{"compound": "ZnB4O7", "space_group": "Cmcm", "method": "DFT-r2SCAN", "rms displacement along one axis at 0 K (Zn) [Å]": 0.039, "rms displacement along one axis at 0 K (B) [Å]": 0.048, "rms displacement along one axis at 0 K (O) [Å]": 0.047}
{"compound": "U2ZrS5", "space_group": "Pnma", "method": "DFT-r2SCAN", "rms displacement along one axis at 0 K (U) [Å]": 0.031, "rms displacement along one axis at 0 K (Zr) [Å]": 0.037, "rms displacement along one axis at 0 K (S) [Å]": 0.050}
{"compound": "CrMoO7V", "space_group": "No. 2", "method": "r2SCAN+U", "rms displacement along one axis at 0 K (Cr) [Å]": 0.038, "rms displacement along one axis at 0 K (V) [Å]": 0.037, "rms displacement along one axis at 0 K (Mo) [Å]": 0.036, "rms displacement along one axis at 0 K (O) [Å]": 0.064}
{"compound": "Ca2Se3Sr", "space_group": "No. 164", "method": "r2SCAN+rVV10", "rms displacement along one axis at 0 K (Sr) [Å]": 0.042, "rms displacement along one axis at 0 K (Ca) [Å]": 0.052, "rms displacement along one axis at 0 K (Se) [Å]": 0.043}
{"compound": "OPrSbZn", "space_group": "No. 129", "method": "DFT-r2SCAN", "rms displacement along one axis at 0 K (Pr) [Å]": 0.034, "rms displacement along one axis at 0 K (Zn) [Å]": 0.052, "rms displacement along one axis at 0 K (Sb) [Å]": 0.041, "rms displacement along one axis at 0 K (O) [Å]": 0.057}
{"compound": "potassium lanthanum sulfide", "space_group": "No. 166", "method": "r2SCAN+rVV10", "rms displacement along one axis at 0 K (K) [Å]": 0.061, "rms displacement along one axis at 0 K (La) [Å]": 0.037, "rms displacement along one axis at 0 K (S) [Å]": 0.055}
{"compound": "B2 NiAl", "space_group": "Pm-3m", "method": "DFT-r2SCAN", "rms displacement along one axis at 0 K (Ni) [Å]": 0.043, "rms displacement along one axis at 0 K (Al) [Å]": 0.048}
{"compound": "trippkeite (copper(II) metaarsenite)", "method": "DFT-r2SCAN", "rms displacement along one axis at 0 K (Cu) [Å]": 0.046, "rms displacement along one axis at 0 K (As) [Å]": 0.045, "rms displacement along one axis at 0 K (O) [Å]": 0.065}
{"compound": "o-holmium manganite", "method": "r2SCAN+U", "rms displacement along one axis at 0 K (Ho) [Å]": 0.031, "rms displacement along one axis at 0 K (Mn) [Å]": 0.037, "rms displacement along one axis at 0 K (O) [Å]": 0.054}
{"compound": "molybdenum hemicarbide", "space_group": "No. 162", "method": "DFT-r2SCAN", "rms displacement along one axis at 0 K (Mo) [Å]": 0.033, "rms displacement along one axis at 0 K (C) [Å]": 0.051}
{"compound": "CaCoP2O7", "space_group": "P-1", "method": "r2SCAN+U", "rms displacement along one axis at 0 K (Ca) [Å]": 0.053, "rms displacement along one axis at 0 K (Co) [Å]": 0.043, "rms displacement along one axis at 0 K (P) [Å]": 0.040, "rms displacement along one axis at 0 K (O) [Å]": 0.058}
{"compound": "Mg3O4Zn", "space_group": "No. 166", "method": "DFT-r2SCAN", "rms displacement along one axis at 0 K (Mg) [Å]": 0.047, "rms displacement along one axis at 0 K (Zn) [Å]": 0.040, "rms displacement along one axis at 0 K (O) [Å]": 0.052}